Calculated properties

Formula & Space group & Case & Functional & Remark & Result \\
\hline
AlZnCa$_{6}$ & I4/mmm, no. 139 & (100) facet, t$_{film}$ = 13.2 Å & r2SCAN+rVV10 & doubtful & electronic DOS in a window of about ±0.2 eV centered on the Fermi energy 0.889 states/eV per atom \\
WNbTa$_{2}$C$_{4}$ & R3m, no. 160 & (11-20) facet, t$_{film}$ = 4.7 Å & HSE06 & - & electronic DOS in a window of about ±0.2 eV centered on the Fermi energy 0.411 states/eV per atom \\
Cu$_{4}$RuY$_{5}$ & P4/mmm, no. 123 & - & HSE06 & - & electronic DOS in a window of about ±0.2 eV centered on the Fermi energy 0.510 states/eV per atom \\
D023 zirconium trialuminide & I4/mmm, no. 139 & (100) facet, t$_{film}$ = 6.0 Å & r²SCAN & - & electronic DOS in a window of about ±0.2 eV centered on the Fermi energy 0.638 states/eV per atom \\
AlRh$_{2}$Mg & P4/mmm, no. 123 & (110) facet, t$_{film}$ = 6.4 Å & PBEsol & doubtful & electronic DOS in a window of about ±0.2 eV centered on the Fermi energy 0.610 states/eV per atom \\
BaMoFeP2 & I-4m2 & (100) surface, 3.9 Å film & PBEsol & - & electronic DOS in a window of about ±0.2 eV centered on the Fermi energy 0.913 states/eV per atom; degree of spin polarisation around E$_{F}$ 9.64 %; largest atomic spin magnetic moment 2.066 Bohr magnetons \\
AuHfN & I4/mmm, no. 139 & (100) facet, t$_{film}$ = 7.7 Å & PBEsol & doubtful & electronic DOS in a window of about ±0.2 eV centered on the Fermi energy 0.372 states/eV per atom \\
Pd$_{3}$Ca$_{2}$Sb & P6$_{3}$/mmc, no. 194 & (10-10) facet, t$_{film}$ = 14.5 Å & LDA & - & electronic DOS in a window of about ±0.2 eV centered on the Fermi energy 0.517 states/eV per atom \\
Au2Zn2In & P4/mbm & (100) surface, 11.7 Å film & r²SCAN & - & electronic DOS in a window of about ±0.2 eV centered on the Fermi energy 0.328 states/eV per atom \\
Hf$_{4}$C$_{3}$ & R-3m, no. 166 & (11-20) facet, t$_{film}$ = 6.5 Å & r²SCAN & - & electronic DOS in a window of about ±0.2 eV centered on the Fermi energy 0.473 states/eV per atom \\
In$_{2}$CuPd$_{8}$ & C2/m, no. 12 & (100) facet, t$_{film}$ = 6.7 Å & r2SCAN+SOC & - & electronic DOS in a window of about ±0.2 eV centered on the Fermi energy 0.639 states/eV per atom \\
Ga$_{2}$MnMg$_{6}$ & - & (10-10) surface slab, ~14 Å thick, indexed on the ordered crystal's axes, outermost Ga replaced by Sn & BEEF-vdW & - & electronic DOS in a window of about ±0.2 eV centered on the Fermi energy 0.596 states/eV per atom; degree of spin polarisation around E$_{F}$ -30.46 %; largest atomic spin magnetic moment 3.177 Bohr magnetons \\